First-principles data

According to DFT-HSE06, MnCrGeO6 (P42nm, tetragonal) has a calculated smallest direct band-gap energy E_g,dir of 2.27 eV.